Simulation summary

adsorbed PH3 on bare Rh(111), coverage 1.01 per nm², reacted: split into PH (on Rh) and 2 × H (on Rh), 2 P-H bonds opened / r2SCAN+rVV10 (remark: this method missed its lab check; other products may be lower) / reactive adsorption energy from the gas (negative if exothermic) -3.64 eV